Simulation summary

| Crystal | Symmetry | Case | Method | Average volume per atom [A^3/atom] |
|---|---|---|---|---|
| Ni3PdSi2Sn2 | Pm, #6 | -0.5% biaxial strain in the (001) plane | PET-OMAD-S (machine-learned potential) | 15.0 |